DFT results

When CHfMo (R3m) is calculated with DFT (PBEsol), the energy of formation is -0.43 eV per atom.